DFT results

## aqueous oxidation of the Si-Si bond of SiH2-SiH2 in the ring SiH2(SiH2)5 (a cluster model of amorphous silicon) by H2O2, 3 more waters included explicitly, 1 mol dm⁻³ etchant, oxidation proceeds stepwise
ωB97M-V/C-PCM//B3LYP-D4 results
remark: this method missed its lab check; the change with temperature is unreliable
log10 of the Eyring rate per bond in s⁻¹ (80 °C, 1 mol/L of etchant): -9.4

## HCl-mediated Sc–N bond scission in the ScN model cluster ScCl$_2$(H$_2$O)-NHSc(OH)$_2$(H$_2$O) in water, route starting with metal binding of the new group, in 1 M pre-associated etchant with 3 extra explicit solvent waters
ωB97M-V/C-PCM//B3LYP-D4 results
remark: this method missed its lab check; the change with temperature is unreliable; the metal has fewer neighbors than in many solids, so may react far more easily than its film; the metal may hold too few waters; ωB97M-V's barriers on metals are below measured ones; forms with a further bridge, which can be much lower, were left out
log10 of the Eyring rate per bond in s⁻¹ (80 °C, 1 mol/L of preassociated etchant): 0.3

## H$_3$PO$_4$-mediated In–N bond scission in the InN model cluster In(OH)F(H$_2$O)-NHIn(OH)$_2$(H$_2$O) in water, 3 additional explicit waters, etchant concentration 1 mol/L, via initial coordination of the entering group to the metal
LC-ωPBE-D3(BJ)/SMD//B3LYP-D4 results
remark: this method missed its lab check; the change with temperature is unreliable; the metal has fewer neighbors than in many solids, so may react far more easily than its film; the metal may hold too few waters; ωB97M-V's barriers on metals are below measured ones; forms with a further bridge, which can be much lower, were left out
log10 of the Eyring rate per bond in s⁻¹ (80 °C, 1 mol/L of etchant): 1.1
log10 of the Eyring rate per bond in s⁻¹ (160 °C, 1 mol/L of etchant): 3.0

## H$_2$SO$_5$-driven aqueous oxidation of the Si-C bond of the cluster Si(OH)$_2$F-CH$_2$SiH$_3$, modelling SiC or SiCO, 3 additional explicit water molecules, 1 M preassociated etchant, stepwise oxidation
PBE0-D3(BJ)/SMD//B3LYP-D4 results
remark: this method missed its lab check; the change with temperature is unreliable
log10 of the Eyring rate per bond in s⁻¹ (80 °C, 1 mol/L of preassociated etchant): -6.3
log10 of the Eyring rate per bond in s⁻¹ (130 °C, 1 mol/L of preassociated etchant): -5.3

## neutral aqueous hydrolysis of SiF$_3$–OSi(OH)$_3$ (a cluster mimicking SiO$_2$) at the Si–O bond, no explicit water beyond the model, etchant concentration 1 mol·L⁻¹, associative mechanism
ωB97M-V/C-PCM//B3LYP-D4 results
remark: this method missed its lab check; the change with temperature is unreliable
log10 of the Eyring rate per bond in s⁻¹ (80 °C, in pure water): -5.3
log10 of the Eyring rate per bond in s⁻¹ (160 °C, in pure water): -2.8

## W–N bond scission in WO$_2$(OH)-NHWO$_2$OH (oxidized W nitride surface cluster) by aqueous HF in the presence of H$_3$O⁺, route starting with metal binding of the new group, in 1 M pre-associated etchant with 3 extra explicit solvent waters
PBE0-D3(BJ)/SMD//B3LYP-D4 results
remark: this method missed its lab check; the change with temperature is unreliable; the metal has fewer neighbors than in many solids, so may react far more easily than its film; the metal may hold too few waters; ωB97M-V's barriers on metals are below measured ones; forms with a further bridge, which can be much lower, were left out
log10 of the Eyring rate per bond in s⁻¹ (80 °C, 1 mol/L of preassociated etchant): 8.7

## aqueous-phase hydrolysis of the Si-N linkage by H$_3$O⁺ in the SiF$_3$-NHBH$_2$ cluster representing SiBN, 3 additional explicit water molecules, 1 M etchant, associative mechanism
LC-ωPBE-D3(BJ)/SMD//B3LYP-D4 results
remark: this method missed its lab check; the change with temperature is unreliable; probably too high, as the hydronium must stay beside the bond; ωB97M-V's Si-N barriers are far below those from measured etch rates
log10 of the Eyring rate per bond in s⁻¹ (80 °C, 1 mol/L of etchant): -2.4
log10 of the Eyring rate per bond in s⁻¹ (160 °C, 1 mol/L of etchant): -1.3

## breaking of the Si–N bond by two molecules of aqueous HF in a Si(NHSiH$_3$)F$_2$-NHSiH$_3$ cluster representing silicon nitride, associative reaction path, 1 M etchant as a preformed complex, 3 added explicit waters
r2SCAN-D4/SMD//B3LYP-D4 results
remark: this method missed its lab check; the change with temperature is unreliable; ωB97M-V's Si-N barriers are far below those from measured etch rates
log10 of the Eyring rate per bond in s⁻¹ (80 °C, 1 mol/L of preassociated etchant): 6.3

## the aqueous cleavage of the Si-N bond of Si(NH2)3-N(SiH3)2 (a cluster model of silicon nitride) by water (helped by H3PO4), 3 further explicit waters, etchant at 1 mol/L, associative path
PBE0-D3(BJ)/SMD//B3LYP-D4 results
remark: this method missed its lab check; the change with temperature is unreliable; probably overstates the barrier, as another protonated group would leave first; another of the molecules may react from a side branch more easily; ωB97M-V's Si-N barriers are far below those from measured etch rates
log10 of the Eyring rate per bond in s⁻¹ (80 °C, 1 mol/L of etchant): 3.7
log10 of the Eyring rate per bond in s⁻¹ (160 °C, 1 mol/L of etchant): 5.4

## wet-etch step in which HF and H$_3$O⁺ in water jointly break the Sc-N bond of the ScN cluster model Sc(OH)$_2$(H$_2$O)-NHSc(OH)$_2$(H$_2$O), route starting with metal binding of the new group, in 1 M pre-associated etchant with 3 extra explicit solvent waters
r2SCAN-D4/SMD//B3LYP-D4 results
remark: this method missed its lab check; the change with temperature is unreliable; the metal has fewer neighbors than in many solids, so may react far more easily than its film; the metal may hold too few waters; ωB97M-V's barriers on metals are below measured ones; forms with a further bridge, which can be much lower, were left out
log10 of the Eyring rate per bond in s⁻¹ (80 °C, 1 mol/L of preassociated etchant): 7.0

## the aqueous cleavage of the Ti-N bond of Ti(OH)3-NHTi(OH)3 (a cluster model of the oxidised surface of a nitride of Ti) by HF2⁻, 3 further explicit waters, etchant at 1 mol/L, a path on which the metal first binds the new group
PBE0-D3(BJ)/SMD//B3LYP-D4 results
remark: this method missed its lab check; the change with temperature is unreliable; the metal has fewer neighbors than in many solids, so may react far more easily than its film; the metal may hold too few waters; ωB97M-V's barriers on metals are below measured ones; forms with a further bridge, which can be much lower, were left out
log10 of the Eyring rate per bond in s⁻¹ (80 °C, 1 mol/L of etchant): 11.0

## aqueous-phase hydrolysis of the Si-O linkage by H$_3$O⁺ in the Si(OSiH$_3$)$_2$F-OSiH$_3$ cluster representing SiO$_2$, 3 additional explicit water molecules, 1 M etchant, associative mechanism
LC-ωPBE-D3(BJ)/SMD//B3LYP-D4 results
remark: this method missed its lab check; the change with temperature is unreliable; probably too high, as the hydronium must stay beside the bond
log10 of the Eyring rate per bond in s⁻¹ (80 °C, 1 mol/L of etchant): -1.8
log10 of the Eyring rate per bond in s⁻¹ (160 °C, 1 mol/L of etchant): -1.1